DFT results

RPA@r2SCAN gives SrCaB₄C₄ (I422, tetragonal) a mixing enthalpy with respect to I4/mcm SrB₂C₂ and I4/mcm CaB₂C₂ of 9.888 meV per atom.